First-principles data

Within TPSS, Lu$_4$NO$_3$ (Pm$\bar{3}$m, #221) (remark: doubtful: the cell may not be fully relaxed) is found to have a formation energy from the elements of -2.62 eV per atom. Within DFT-PBEsol, BaNaMg$_2$In$_2$ (P$\bar{3}$m1, #164) (on the lattice of BaCaMg2In2) is found to have an electronic DOS in a window of about ±0.2 eV centered on the Fermi energy of 0.675 states/eV per atom, an orientationally averaged unscreened plasma frequency of 3.658 eV, a basal-plane Drude plasma energy ħω_p of 3.981 eV, an intraband plasma frequency ω$_p$ (E ∥ c) of 2.907 eV, a ρ$_{0λ}$ averaged over transport directions of 18.71 10⁻¹⁶ Ω m² and a basal-plane ρλ of 15.82 10⁻¹⁶ Ω m². In2Te5 (I4/m) (-4.5% biaxial strain in the (001) plane, other dimensions held) was studied in HSE12s, where its calculated direct gap E$_g$,dir equals 1.394 eV, its energy difference ΔE with respect to the unstrained lattice equals 18.18 meV atom⁻¹ and its average of the two in-plane principal stresses (tension taken as positive) equals -2.220 GPa. Within TASK, ordered KCd$_{0.5}$Zn$_{0.5}$P (P$\bar{6}$m2, #187) is found to have a m$_e$* of 0.15 m_e. Within DFT-PBEsol, RbGeH3 (R3m) is found to have a lowest optical phonon frequency at Γ (imaginary shown as negative) of 48.99 cm-1. Ba$_2$PtH$_4$ (I4/mmm, #139) was studied in DFT-PBEsol, where its V/N equals 16.6 Å3/atom. Within GW (G₀W₀@r2SCAN), ordered K$_{0.5}$Na$_{0.5}$BaBr$_3$ (R3, #146) (+1.5% biaxial strain in the (0001) plane, other dimensions held) is found to have a calculated E$_g$ of 7.07 eV. Within rigid-ion Morse (force field), spinel magnesium orthogermanate (at 3 GPa) is found to have a lowest optical phonon frequency at Γ (imaginary shown as negative) of 197.2 cm-1. Sc$_3$RuPt$_2$ (P4/mmm, #123) was studied in WC, where its V/N equals 16.8 Å3/atom. Within hybrid DFT (HSE06), Pb$_2$CdS$_3$ (Immm, #71) is found to have a calculated E$_g$ of 1.21 eV. Zr$_2$MnZn$_3$ (R$\bar{3}$m, #166) was studied in WC, where its net magnetic moment μ equals 0.00 μB per atom. Within DFT-PBEsol, LaNiO4 (P-1) (+1% uniaxial strain along [001]) is found to have a V/N of 12.8 Å3/atom. Within PET-OMat-S (machine-learned potential), ScCu4In (F-43m) (+0.8% uniaxial strain along [001]) is found to have a V/N of 14.8 Å3/atom. LaRu2Ge2N (Fmmm) was studied in hybrid DFT (HSE06), where its calculated E$_g$ equals 0.00 eV. ordered MgSn$_{0.5}$Ge$_{0.5}$Se$_3$ (R3, #146) was studied in SevenNet-l3i5 (machine-learned potential), where its formation energy from the elements equals -0.55 eV per atom. HfPt$_2$S$_4$Se$_2$ (P$\bar{3}$m1, #164) was studied in r2SCAN+rVV10, where its m$_e$* equals 0.62 m_e.